First-principles data

La2Ni2I [P21/m] was studied in phonons alone in PBEsol, at 300 K, where its 300 K mean free path of conduction electrons equals 2.7 nm.
MoGeSi [P4/nmm] was studied in phonons alone in PBEsol, at 300 K, where its 300 K mean free path of conduction electrons equals 29.1 nm.
Within phonons alone in PBEsol, at 300 K, rhombohedral Ni₃Mg₂Si [#166] is found to have a 300 K mean free path of conduction electrons of 14.2 nm.
Within phonons alone in PBEsol, at 300 K, hexagonal TaC [#194] is found to have a 300 K mean free path of conduction electrons of 8.5 nm.
Within phonons alone in r2SCAN, at 300 K, B1 ScAs is found to have a 300 K mean free path of conduction electrons of 30.2 nm.
Within phonons alone in PBEsol, at 300 K, orthorhombic Pt₂Ta [#71] is found to have a 300 K mean free path of conduction electrons of 9.2 nm.
tetragonal Li₆SiAs [#123] was studied in phonons alone in PBEsol, at 300 K, where its 300 K mean free path of conduction electrons equals 11.8 nm.
C54 TiSi₂ was studied in phonons alone in PBEsol, at 300 K, where its 300 K mean free path of conduction electrons equals 12.5 nm.
epsilon-NiIn [P6/mmm] was studied in phonons alone in PBEsol, at 300 K, where its 300 K mean free path of conduction electrons equals 16.7 nm.
rock-salt ScBi [Fm-3m] was studied in phonons alone in r2SCAN, at 300 K, where its 300 K mean free path of conduction electrons equals 28.9 nm.
Ni3Al4 [P4/mmm] was studied in phonons alone in PBEsol, at 300 K, where its 300 K mean free path of conduction electrons equals 13.3 nm.
Within phonons alone in PBEsol, at 300 K, hexagonal WC [P-6m2] is found to have a 300 K mean free path of conduction electrons of 25.4 nm.
Within phonons alone in PBEsol, at 300 K, tetragonal CuScGe [#129] is found to have a 300 K mean free path of conduction electrons of 11.3 nm.
cubic PaO₂ [#225] was studied in phonons alone in PBEsol, at 300 K, where its 300 K mean free path of conduction electrons equals 3.7 nm.
Within phonons alone in PBEsol, at 300 K, tetragonal Pd₂SrP₂ [#123] is found to have a 300 K mean free path of conduction electrons of 10.0 nm.
Within phonons alone in r2SCAN, at 300 K, cubic InPd₂Y [#225] is found to have a 300 K mean free path of conduction electrons of 5.3 nm.
Within phonons alone in PBEsol, at 300 K, tetragonal Sn₄Co₄Pa₃Th [#121] is found to have a 300 K mean free path of conduction electrons of 1.7 nm.
Within phonons alone in PBEsol, at 300 K, cubic RuTaTi₂ [#225] is found to have a 300 K mean free path of conduction electrons of 2.6 nm.
Within phonons alone in PBEsol, at 300 K, trigonal Sn₂AgNi [#164] is found to have a 300 K mean free path of conduction electrons of 12.9 nm.
Within phonons alone in PBEsol, at 300 K, orthorhombic SnBaLiGe [#63] is found to have a 300 K mean free path of conduction electrons of 4.7 nm.
Within phonons alone in PBEsol, at 300 K, tetragonal PdLi₄H₄ [#139] is found to have a 300 K mean free path of conduction electrons of 29.7 nm.
Within phonons alone in PBEsol, at 300 K, SrAu2Si2 [I4/mmm] is found to have a 300 K mean free path of conduction electrons of 9.6 nm.
Within phonons alone in PBEsol, at 300 K, tetragonal InAg₅Li₂ [#139] is found to have a 300 K mean free path of conduction electrons of 21.9 nm.
Within phonons alone in PBEsol, at 300 K, LaPd2Al3 [P6/mmm] is found to have a 300 K mean free path of conduction electrons of 8.5 nm.